Ni2AuSn [P4/mmm], +1.2% biaxial strain parallel to (001); PBE; lattice strain Δd/d0 of the (001) planes: -1.925 %
matlockite (PbFCl) [P4/nmm], -1.5% biaxial strain parallel to (001); PBEsol; lattice strain Δd/d0 of the (001) planes: 1.997 %
Pb2CdSeTe2 [I4mm], +3% biaxial strain parallel to (001); r2SCAN; lattice strain Δd/d0 of the (001) planes: -1.040 %
tetragonal PbTiO3, +1.5% biaxial strain parallel to (001); PBEsol; lattice strain Δd/d0 of the (001) planes: -3.270 %
tetragonal SnO, -0.75% biaxial strain parallel to (001); PBE+D3(BJ); lattice strain Δd/d0 of the (001) planes: 0.511 %
La4PbSb2 [I-42d], +2.4% biaxial strain in the (001) plane; PBE; lattice strain Δd/d0 of the (001) planes: -1.569 %
NaCuS [P4/nmm], +2% biaxial strain parallel to (001); PBEsol; lattice strain Δd/d0 of the (001) planes: -1.699 %
BaCoFeAs2 [I-4m2], -2% biaxial strain parallel to (001); PBEsol; lattice strain Δd/d0 of the (001) planes: 2.224 %
BaPd2CTe [P4mm], -2% biaxial strain parallel to (001); PBEsol; lattice strain Δd/d0 of the (001) planes: 2.442 %
Cu2SiO4 [I41/amd], +1.6% biaxial strain parallel to (001); PBE; lattice strain Δd/d0 of the (001) planes: -5.166 %
Ruddlesden–Popper Li2SrNb2O7 [I4/mmm], +2% biaxial strain parallel to (001); PBEsol; lattice strain Δd/d0 of the (001) planes: -2.615 %
ordered Hf0.75Zr0.25O2 [P-42m], -1% biaxial strain parallel to (001); PBEsol; lattice strain Δd/d0 of the (001) planes: 0.453 %
NiCu [I41/amd], +0.75% biaxial strain in the (001) plane; PBE (remark: doubtful); lattice strain Δd/d0 of the (001) planes: -1.023 %
kesterite Cu2ZnGeTe4, +1.6% biaxial strain parallel to (001); r2SCAN; lattice strain Δd/d0 of the (001) planes: -1.769 %
ordered W0.5Mo0.5O3 [P4/n], +0.5% biaxial strain parallel to (001); PBE; lattice strain Δd/d0 of the (001) planes: -0.219 %
MoGeSi [I4mm], +2% biaxial strain in the (001) plane; PBEsol; lattice strain Δd/d0 of the (001) planes: -0.782 %
PtNiGa2 [P4/mmm], -1.2% biaxial strain parallel to (001); PBEsol; lattice strain Δd/d0 of the (001) planes: 2.247 %
GeSc2Te4 [I-4m2], +2.4% biaxial strain parallel to (001); PBEsol; lattice strain Δd/d0 of the (001) planes: -0.475 %
CaBe2Ge2-type LaNi2As2, -2.4% biaxial strain parallel to (001); PBE; lattice strain Δd/d0 of the (001) planes: 2.719 %
chalcopyrite CuInSe2, -1.5% biaxial strain parallel to (001); PBEsol; lattice strain Δd/d0 of the (001) planes: 1.985 %
Ta2NbRu3 [P4/mmm], -2% biaxial strain parallel to (001); PBE; lattice strain Δd/d0 of the (001) planes: 2.206 %
AuGaTe2 [P4/nmm], -1.5% biaxial strain in the (001) plane; PBE; lattice strain Δd/d0 of the (001) planes: 0.893 %
Ga2S2Te [I41md], +3.6% biaxial strain parallel to (001); PBEsol; lattice strain Δd/d0 of the (001) planes: -1.868 %
defect chalcopyrite CdAl2Te4 [I-4], +3% biaxial strain parallel to (001); LDA; lattice strain Δd/d0 of the (001) planes: -3.526 %
Nb2CN [P4/mmm], -1% biaxial strain in the (001) plane; r2SCAN; lattice strain Δd/d0 of the (001) planes: 0.513 %
In2GaAs3 [I-4m2], +1.5% biaxial strain parallel to (001); PBEsol; lattice strain Δd/d0 of the (001) planes: -1.638 %
ordered Zr0.5Ti0.5N [P4/mmm], +1.2% biaxial strain parallel to (001); PBE; lattice strain Δd/d0 of the (001) planes: -0.602 %
BaSrTi2O6 [I4mm], +1.2% biaxial strain parallel to (001); r2SCAN; lattice strain Δd/d0 of the (001) planes: -1.219 %
ZrVC2 [P4/mmm], +3% biaxial strain in the (001) plane; PBEsol; lattice strain Δd/d0 of the (001) planes: -1.115 %
FePd3Cu3Al [P-4m2], +2.4% biaxial strain in the (001) plane; PBEsol; lattice strain Δd/d0 of the (001) planes: -3.058 %
Ta3Mo [P4/mmm], -2.25% biaxial strain in the (001) plane; LDA; lattice strain Δd/d0 of the (001) planes: 2.395 %
HfZrSiGeO8 [I-4m2], +1.2% biaxial strain parallel to (001); PBE; lattice strain Δd/d0 of the (001) planes: -0.736 %